First-principles data

In3Al3P5Sb [Cm], neutral Sb-on-In antisite (site 1 of 3), 36-atom cell, from the pure elements by DFT (LDA) (remark: doubtful: it includes the strain energy of another functional's geometry) → energy of formation 1.6 eV
Mo5Cr4 [I4/mmm] by SevenNet-l3i5 (machine-learned potential) → heat of formation 0.0 eV/atom